HSEsol predicts that RbAgNb4P2S20 in P1, no. 1 has a formation energy per atom of -0.8 eV/atom.